First-principles data

## α-cristobalite SiO2(101) with a single-silanol density of 4.9 nm⁻², band of the Ru-N stretch of NH2 bonded to N and Ru (mixed with the skeletal bend at NH bonded to N and Ru; one mode per cell) at the reacting site after the step O-Ru(EtCp)* + N2H4 → O-Ru(NHNH2)* + EtCpH (earlier: Ru(EtCp)(dmpd) binds at O-H and loses dmpd as Hdmpd; dmpd = 2,4-dimethylpentadienyl), cell area 1.6 nm²
rev-vdW-DF2 results
remark: not checked against measurements; the product may have lower forms; less sure, as it couples to atoms that were held
IR intensity per cell with the field normal to the surface: 2.4 km/mol